Simulation summary

| formula | symmetry | case | method | remark | result |
|---|---|---|---|---|---|
| Ta2N | P-31m | interstitial He, another low site, He next to 4 Ta and 1 N, 1.72 Å from the nearest ideal Ta site | RPBE on rescaled r2SCAN geometries | not checked against measurements | E − E_ref (no ZPE, ref. = most stable site in r2SCAN, with He adjacent to 3 Ta + 3 N) 0.04 eV |
| MoSi2 | I4/mmm | interstitial P, another low site, P next to 4 Si and 3 Mo, host Si displaced off the lattice sites, 0.73 Å from the nearest ideal Si site | PBEsol on rescaled r2SCAN geometries | not checked against measurements | E − E_ref (no ZPE, ref. = most stable site in r2SCAN, with P adjacent to 4 Si + 4 Mo) 0.10 eV |